DFT results

HSE06+SOC run on interface of AlxGa1−xAs (x = 0.125) with AlxGa1−xAs (x = 0.4375), coherently strained to (001)-oriented GaAs finished: conduction band offset Ec(Al0.4375Ga0.5625As) − Ec(Al0.125Ga0.875As) = 0.295 eV, valence band offset Ev(Al0.125Ga0.875As) − Ev(Al0.4375Ga0.5625As) = 0.181 eV, theoretical energy gap of Al0.125Ga0.875As = 1.44 eV, theoretical energy gap of Al0.4375Ga0.5625As = 1.92 eV
DFT (r2SCAN) run on Al3NiY3Si2 (P-62m) finished: rigidity modulus = 70 GPa, elastic modulus = 169 GPa
DFT (r2SCAN) run on Sc/InAlAs2(110) interface finished: interface energy = -2.48 J/m^2
r2SCAN+rVV10 run on cubic LiBr(100) on a spinel MgIn2S4(100) substrate finished: W_sep = 0.241 J/m^2, shortest nearest-neighbour distance across the interface = 2.53 angstrom, interface dipole potential step ΔV = -0.262 eV
r2SCAN+rVV10 run on tetragonal Zr3GeO8(101) on a trigonal GaPO4(10-10) substrate finished: W_sep = 1.61 J/m^2, shortest nearest-neighbour distance across the interface = 1.84 angstrom, interface dipole potential step ΔV = -2.93 eV
r2SCAN+rVV10 run on fcc Al(111) on a trigonal MgI2(0001) substrate (remark: this method failed a lab check: work of separation) finished: W_sep = 0.253 J/m^2
DFT (r2SCAN) run on TiAl5O9 (P-1) finished: crystallographic density Dx = 4.09 g/cc, energy above the convex hull of competing phases = 22 meV per atom, atomisation energy per atom = 6.48 eV atom⁻¹
DFT (PBEsol) run on TaCrBe (Imma) finished: cell volume per atom = 12.3 Å3/atom